Calculations on Mn₃Al₂Ge (#65) with r²SCAN yield a B_0 of 104 GPa.

Calculations on half-Heusler ScRhTe with HSE yield a calculated energy band gap of 0.99 eV.